Calculated properties

strontium molybdate(IV) [Ibam] by r2SCAN+U shifted to the HSE06 gap -> refractive index at 589 nm 2.25
CuFr2Cl5 [I4mm] by r2SCAN+rVV10 shifted to the HSE06 gap -> refractive index at 589 nm 0.45
ZrI2Cl [Amm2] by r2SCAN+rVV10 shifted to the HSE06 gap -> refractive index at 589 nm 1.74
RbKPt2O4 [Amm2] by r2SCAN shifted to the HSE06 gap -> refractive index at 589 nm 1.27
Rb4PtP2 [R-3m] by r2SCAN+rVV10 shifted to the HSE06 gap -> refractive index at 589 nm 3.96
ordered ZrI0.5Br2.5 [Amm2] by r2SCAN+rVV10 shifted to the HSE06 gap -> refractive index at 589 nm 1.70
TcAgLi2Cl8 [C2/m] by r2SCAN shifted to the HSE06 gap -> refractive index at 589 nm 1.79
alpha′-V2NaO5 by r2SCAN+U shifted to the HSE06 gap -> refractive index at 589 nm 1.50
PtCs4P2 [R-3m] by r2SCAN+rVV10 shifted to the HSE06 gap -> refractive index at 589 nm 2.96
OsKOCl4 [C2/m] by r2SCAN+rVV10 shifted to the HSE06 gap -> refractive index at 589 nm 3.40
MgMnVP2O8F2 [P-1] by r2SCAN+U shifted to the HSE06 gap -> refractive index at 589 nm 1.32
V2UK3Se6 [C2/m] by r2SCAN+rVV10 shifted to the HSE06 gap -> refractive index at 589 nm 1.52
trivanadium heptoxide [P2_1] by r2SCAN+U shifted to the HSE06 gap -> n(589 nm) nearly ⊥ bc 3.09, principal index of refraction at λ = 589 nm with vibration direction 3° from c 3.37
SrCrN2 [P21/c] by r2SCAN shifted to the HSE06 gap -> refractive index at 589 nm 2.57
NpCrCl6 [C2/m] by r2SCAN+U+rVV10 shifted to the HSE06 gap -> refractive index at 589 nm 1.37
AgClF [C2/c] by r2SCAN shifted to the HSE06 gap -> refractive index at 589 nm 2.28
Os2Y5O12 [C2/m] by r2SCAN shifted to the HSE06 gap -> refractive index at 589 nm 1.53, α_dir(589 nm) 21 per μm
MnLaBaTe4 [P2_1/m] by r2SCAN+rVV10 shifted to the HSE06 gap -> refractive index at 589 nm 2.60
Ag2Na3SbO6 [C2/m] by r2SCAN shifted to the HSE06 gap -> refractive index at 589 nm 4.35
Cs6Br5 [C2/m] by r2SCAN+rVV10 shifted to the HSE06 gap -> refractive index n at 24° from [100] (λ = 589 nm) 1.19, b-axis refractive index at 589 nm 1.22, principal index of refraction at λ = 589 nm with vibration direction 44° from c 1.36
Tl2NiSe2O6 [C2/m] by r2SCAN+U+rVV10 shifted to the HSE06 gap -> principal index of refraction at λ = 589 nm with vibration direction 3° from c 2.04, b-axis refractive index at 589 nm 2.14, refractive index at 589 nm normal to the bc plane 2.17
Dy3FeGaS7 [P63] by r2SCAN shifted to the HSE06 gap -> refractive index perpendicular to the c axis at 589 nm 2.51, real part of the refractive index for E ∥ c at 589 nm 2.57
Zr2BrCl5 [Amm2] by r2SCAN+rVV10 shifted to the HSE06 gap -> refractive index at 589 nm 1.67
PtCs4As2 [R-3m] by r2SCAN+rVV10 shifted to the HSE06 gap -> refractive index at 589 nm 1.70